crystal & space group & case & theory & remark & result \\
\hline
trigonal NbLiO3 & - & Sc atom occupying a Li lattice site (Sc_{Li}) & DFT (r2SCAN) & this charge state isn't settled & distance from the Sc atom to its nearest neighbour, O (charge +1) 2.03 Å; displacement of the Sc atom from the lattice site (charge +1) 0.03 Å \\
rhombohedral TiBaO3 & R3m, No. 160 & Sc atom occupying a Ba lattice site (Sc_{Ba}) & hybrid DFT (HSE06) & - & distance from the Sc atom to its nearest neighbour, O (charge +1) 2.06 Å; displacement of the Sc atom from the lattice site (charge +1) 0.91 Å; distance from the Sc atom to its nearest neighbour, O (charge 0) 2.05 Å; displacement of the Sc atom from the lattice site (charge 0) 0.91 Å \\